monoclinic CrO7P2 [P21/c, No. 14] by hybrid DFT (HSE06) -> calculated minimum direct band gap 2.15 eV
tetragonal Ba3Ni2O6 (barium nickel oxide) [I4/mmm, No. 139] by r2SCAN+U -> E_form -2.04 eV atom⁻¹
Mg3AsN [R-3c] by DFT (r2SCAN) -> effective mass of holes in the a–b plane 0.69 m0, m_h* along c 0.46 m0
monoclinic B3LiS6Sr [Cc, No. 9] by r2SCAN shifted to the HSE06 gap -> RI (long-wavelength limit) 2.08, electronic part of the relative permittivity (ε_el) 4.31, optical constant n at 589 nm 2.16, zero-frequency electronic birefringence Δn(0) 0.363, Δn at 589 nm 0.421, Abbe value 18
triclinic Hf2N2O [P1, No. 1] by DFT (r2SCAN) -> calculated minimum direct band gap 2.38 eV, calculated band gap with SOC 2.27 eV
Ce2InGe2 [P4/mbm] by DFT (r2SCAN) -> D(E_F) 0.56 per eV per atom
K2Bi2O5 [P1] by DFT (r2SCAN) -> K 3p orbital occupancy per atom 6.0, centre of gravity of the occupied K 3p states with respect to the top of the valence band -11.79 eV, Bi 6s orbital occupancy per atom 1.3, centre of gravity of the occupied Bi 6s states with respect to the top of the valence band -8.41 eV, Bi 6p orbital occupancy per atom 1.3, centre of gravity of the occupied Bi 6p states with respect to the top of the valence band -3.06 eV
K2SrF6 [P-1] by r2SCAN + spin-orbit coupling -> spin-splitting energy ΔE (VB) 0.00 meV, spin-splitting parameter α of the valence band 0.00 eV Å, SOC-induced conduction-band spin splitting 0.00 meV, spin-splitting strength α in the conduction band 0.00 eV Å
SrScTiPt2 [I-4m2] by DFT (r2SCAN) (remark: metallic, and in good metals electrons carry most of the heat) -> B/G 3.04, speed of longitudinal sound waves 4.00 km/s, transverse sound velocity 1.91 km/s, Debye velocity 2.15 km/s, Debye temperature 228 K, minimum lattice thermal conductivity 0.55 W/m-K
tetragonal TmVO4 (thulium vanadium oxide) [I41/a, No. 88] by DFT (r2SCAN) -> effective mass of holes in the a–b plane 2.1 m0, m_h* along c 13 m0
rhombohedral Sc-Ni-Ir-Cu compound Sc4Ni2IrCu [R-3m, No. 166] by DFT (r2SCAN) -> Sc 3d partial density of states at the Fermi level per eV per Sc atom 0.48, Ni 3d partial density of states at the Fermi level per eV per Ni atom 0.48, Ir 5d partial density of states at the Fermi level per eV per Ir atom 0.22, Cu 3d partial density of states at the Fermi level per eV per Cu atom 0.086
rhombohedral Cd3MnBr8 (cadmium manganese bromide) [R-3m, No. 166] by r2SCAN+U+rVV10 -> calculated minimum direct band gap 3.05 eV
monoclinic K2ReI6 (potassium rhenium iodide) [P21/c, No. 14] by r2SCAN+rVV10 -> net magnetic moment μ 0.00 μB/atom
tetragonal Sc-Pd-Ga-Al compound Sc2Pd4GaAl [P4/mmm, No. 123] by DFT (r2SCAN) -> CIELAB lightness L* 69, a* value 19, color parameter b* 8, CIELAB chroma C* 20
monoclinic Sr3Tm2UP6 (strontium thulium uranium phosphide) [C2/m, No. 12] by r2SCAN+rVV10 -> effective hole mass along a direction tilted 13° from the normal to the b–c plane 0.81 m0, m_h* (13° from c) 1.8 m0, m_h* (∥ b) 2.5 m0
Fe3Co [I4/mmm] by DFT (r2SCAN) -> saturation magnetization 2.49 T, spin polarization at E_F -33 % [experiment: Fe3Co (phase not stated): saturation magnetisation = 2.504 T (298 K)]